According to r2SCAN+SOC, Sr3Sn5 (space group Cmcm) (r2SCAN structure, axes b < a < c) has a G/A (ballistic) across (111) of 0.227 ×10¹⁵ S/m².
At the HSE06 ΔSCF on r2SCAN+rVV10 geometries level, a Cl atom (in ClHSi; bonded to Si; accepting an H bond from O) of the adsorbed product of the step O-H* + O-SiHCl2* → (O)2SiHCl* + HCl (earlier: SiHCl3 binds at O-H and loses Cl as HCl) on am-InGaZnO<sub>4</sub> with a surface OH concentration of 6.9 per nm² (adsorbed at an areal density of 0.86/nm²) (remark: its lab check passed, but had no case like this; one small patch, and a learned potential made the glass; the surface is metastable, as it has a lower form; the product may have lower forms) shows a Cl 2p3/2 core-electron binding energy (CEBE) from the adsorbate-free substrate's vacuum level on a scale anchored to one measured line of 204.54 eV.
According to RPBE at r2SCAN's lattice, a pair made of N at the O position and C at the Al position (NO–CAl) in corundum (Al<sub>2</sub>O<sub>3</sub>) (charge -2, C1 symmetry, local vibrational mode: the only one, mainly a stretch of C-N) (remark: its lab check passed, but had no case like this) has a vibrational frequency in the harmonic approximation of 1694 cm⁻¹.
At the r2SCAN meta-GGA level, a silicon–oxygen divacancy (VSi–VO) in HfSiO<sub>4</sub> (space group I4<sub>1</sub>/amd) (charge state -2) (remark: such values missed their lab check, which had only other elements; the frozen core may make Hf's shifts 10 to 20% too large) shows an initial-state Hf 4f core-level binding energy shift relative to the pristine crystal for an atom 2.6 Å from the defect center of -1.01 eV, an initial-state Hf 4f core-level binding energy shift relative to the pristine crystal for an atom 3.0 Å from the defect center of -0.03 eV, an initial-state Hf 4f core-level binding energy shift relative to the pristine crystal for an atom 3.2 Å from the defect center of -1.59 eV and an initial-state E<sub>B</sub>(defective) − E<sub>B</sub>(pristine) for Hf 4f, averaged over 2 atoms 3.8 Å from the defect center of -1.38 eV.
At the CCSD(T)//ωB97X-D3(BJ) level, the TaCl + Br⁻ channel of DEA to gaseous TaClBr (remark: not checked against measurements; includes a large, rough spin-orbit shift; a ground state's spin is unsure) shows a thermodynamic threshold (T = 0 K) of 1.07 eV.
At the r2SCAN+rVV10 level, an O atom (in C3H7Cl3MoO; bonded to C and Mo) of the adsorbed product of the step O-MoCl4* + iPrOH → O-MoCl3(OiPr)* + HCl (earlier: MoCl5 binds at O-H and loses Cl as HCl) on α-cristobalite SiO<sub>2</sub>(101) surface with 4.9 single silanol groups per nm² (adsorbed at an areal density of 0.61/nm²) (remark: the product may have lower forms) shows a d_O-C of 1.43 Å, a d_O-Mo of 1.80 Å and a height z (z = 0 at the top heavy atom of the adsorbate-free surface) of 2.4 Å.
According to DD-r2SCAN, Sb at the Si position (SbSi) in β-Si<sub>3</sub>N<sub>4</sub> (energetically preferred configuration in each charge state) (remark: not checked against measurements) has a (+1/−1) CTL above the VBM of 3.48 eV, a d(E<sub>T</sub> − E<sub>V</sub>)/dp, +1/-1 level of -2 meV/GPa and a pressure coefficient of the energy separation from the (+1/-1) level up to the CBM of 16 meV/GPa.
According to LAK on r2SCAN geometries, an O atom (bonded to 3 Zn at 1.93 to 1.97 Å) in amorphous indium gallium zinc oxide with an atomic ratio of In:Ga:Zn = 2:1:2 (defect-free, melt-quenched sample 4) (remark: such values missed their lab check; a learned potential made the glass) has a NQCC C_Q for ¹⁷O of 3.51 MHz.
At the ωB97M-V//ωB97X-D3(BJ) level, the gas-phase dissociation La(SMe)3⁺ → La(SMe)2 + SMe⁺ (remark: not checked against measurements) shows a dissociation energy D_0 of 5.37 eV.
At the r2SCAN meta-GGA level, Ru at the Zr position (RuZr) in monoclinic ZrO<sub>2</sub> (space group P2<sub>1</sub>/c) (total spin moment of 1 μB in the -1 charge state and 0 μB in the -2 charge state) (remark: the host also self-traps holes; such energies were too low in their lab check) shows a vertical emission energy for radiative hole capture at charge state -2 of 2.42 eV and a vertical valence-band-to-defect transition energy, initial charge -1 of 4.08 eV.
According to HSE06 hybrid DFT, Ru at the Ga position (RuGa) in zinc-blende GaP has an E<sub>ZPL</sub> (hole capture, initial charge -1) of 1.36 eV, a relaxation energy for hole capture in charge state -1 of 0.28 eV, an average phonon energy for hole capture in charge state -1 of 28 meV, a lower bound on the Huang–Rhys factor S for hole capture in charge state -1 of 10.1, a classical barrier ΔE<sub>b</sub> for non-radiative hole capture in the -1 charge state of 1.02 eV and an emission maximum assuming radiative hole capture by a center of charge -1 of 1.07 eV.
According to ωB97M-V//ωB97X-D3(BJ), the gas-phase electron–TeOCl collision process yielding the TeCl⁺ fragment ion, a neutral O atom and 2 free electrons (remark: not checked against measurements) has a thermodynamic threshold (T = 0 K) of 12.35 eV.
At the r2SCAN+rVV10 on rev-vdW-DF2 geometries level, an ordered monolayer of the thiol C8H18S (R-SH → RS* + H*, R = octyl, H* on a surface anion) on bare (-111) surface of the monoclinic polymorph of HfO<sub>2</sub> (2.29 × 10¹⁴ molecules/cm², 1 per cell) (remark: not checked against measurements) shows an energy of reaction per attached molecule starting from the unfunctionalised substrate and the gas (negative if downhill) of -2.43 eV.
At the DFT (PBEsol) level, randomly placed P atoms on Si sites in CoSi2 (space group Fm-3m) (5.8 per 100 lattice sites, or 9% of the Si sites) shows a ρ<sub>calc</sub> of 5.15 g/cm³ and a (V − V<sub>perfect</sub>)/V<sub>perfect</sub> at equal number of lattice sites (uncertainty ≥ 0.5 pp) of -0.7 %.
At the scalar-relativistic Hartree-Fock level, the germanium–yttrium neutral-atom pair in isolation (lowest state found, referenced to the free atoms) (remark: not checked against measurements) shows an energy relative to the separated atoms at R = 2.2 Å of 0.614 eV.
According to binary-encounter-Bethe (BEB) theory on Hartree-Fock orbitals with an ωB97M-V threshold, gaseous GaBr3(C2H4) (name: tribromo(ethylene)gallium) (remark: not checked against measurements) has an electron-impact total ionization cross section (TICS) at 100 eV of 18.0 Å², an electron-impact total ionization cross section (TICS) at 200 eV of 13.9 Å², an electron-impact total ionization cross section (TICS) at 500 eV of 8.11 Å² and an electron-impact total ionization cross section (TICS) at 1000 eV of 4.94 Å².